{"compound": "orthorhombic CrLiN2", "space_group": "Pna21", "method": "r2SCAN", "volume magnetization μ_0M [T]": 0.27, "P(E_F) [%]": 100}
{"compound": "tetragonal Co2NiS4", "space_group": "P4122", "method": "r2SCAN", "volume magnetization μ_0M [T]": 0.18, "P(E_F) [%]": -35}
{"compound": "triclinic C22H12Br4FeO2S16", "space_group": "P1", "method": "r2SCAN+rVV10", "volume magnetization μ_0M [T]": 0.064, "P(E_F) [%]": -47}
{"compound": "orthorhombic AlPtRh", "space_group": "Pnma", "method": "r2SCAN", "volume magnetization μ_0M [T]": 0.070, "P(E_F) [%]": -3}
{"compound": "monoclinic AuPt8Fe2", "space_group": "C2/m", "method": "r2SCAN", "volume magnetization μ_0M [T]": 0.66, "P(E_F) [%]": -21}
{"compound": "tetragonal NiC4N6", "space_group": "P42/mnm", "method": "r2SCAN", "volume magnetization μ_0M [T]": 0.14}
{"compound": "trigonal VNiTe", "space_group": "P-3m1", "method": "r2SCAN+rVV10", "volume magnetization μ_0M [T]": 0.026, "P(E_F) [%]": 42}
{"compound": "orthorhombic Al3ZnBa4", "space_group": "Pmm2", "method": "r2SCAN", "volume magnetization μ_0M [T]": 0.049, "P(E_F) [%]": -3}
{"compound": "orthorhombic NiCe2B10", "space_group": "Pbam", "method": "r2SCAN", "volume magnetization μ_0M [T]": 0.12, "P(E_F) [%]": 55}
{"compound": "Mn2CrAl", "space_group": "Fm-3m", "method": "r2SCAN", "volume magnetization μ_0M [T]": 0.88, "P(E_F) [%]": -25}
{"compound": "cubic Ca4Cs3F12", "space_group": "Im-3m", "method": "r2SCAN", "volume magnetization μ_0M [T]": 0.032, "P(E_F) [%]": -100}
{"compound": "triclinic Ir2Rh5Ni2", "space_group": "P-1", "method": "r2SCAN", "volume magnetization μ_0M [T]": 0.27, "P(E_F) [%]": 4}